Simulation summary

Compound  Case  Method  Remark  Relative energy of substitutional C, referenced to the most stable C state there [eV]  Energy penalty for interstitial occupancy by C relative to its most stable state there [eV]
diffusion of carbon along the Σ5 (310)[001] symmetrical tilt grain boundary in body-centered cubic tungsten  -  RPBE  the same calculation in r2SCAN missed its lab check  2.40  0.00
C diffusion along the coincidence interface of Rh(111) with N-terminated wurtzite AlN(000-1)  coincidence-site match of 4:3 surface cells, θ = 30°, AlN strain -0.1%, -0.1%  PBEsol  the same calculation in r2SCAN missed its lab check; an idealized interface  0.64  0.00